{"formula": "tetragonal Fe3CoAl4", "sg": "No. 123", "case": "at 4 GPa", "xc": "EAM (force field)", "atomic volume [Å3/atom]": 12.9}
{"formula": "monoclinic Sb2STe2", "sg": "No. 8", "case": "at 1.5 GPa", "xc": "r2SCAN+D3(BJ)", "atomic volume [Å3/atom]": 28.4}
{"formula": "monoclinic CuAgSc2S3Te", "sg": "No. 8", "xc": "MACE-MPA-0+D3(BJ) (machine-learned potential)", "atomic volume [Å3/atom]": 23.6}
{"formula": "rhombohedral Fe3PtSi4", "sg": "No. 146", "xc": "DFT-PBEsol", "atomic volume [Å3/atom]": 11.6}
{"formula": "Ruddlesden-Popper Sr2SnO4", "sg": "No. 139", "xc": "rigid-ion Morse (force field)", "atomic volume [Å3/atom]": 15.0}
{"formula": "hexagonal HfMnC", "sg": "No. 189", "xc": "DFT-PBEsol", "atomic volume [Å3/atom]": 10.9}
{"formula": "rhombohedral Ag6SeO6", "sg": "No. 148", "case": "-2% isotropic strain within the (11-20) plane", "xc": "DFT-r2SCAN", "atomic volume [Å3/atom]": 13.5}
{"formula": "tetragonal Zr5Zn", "sg": "No. 123", "xc": "MACE-MPA-0 (machine-learned potential)", "atomic volume [Å3/atom]": 21.8}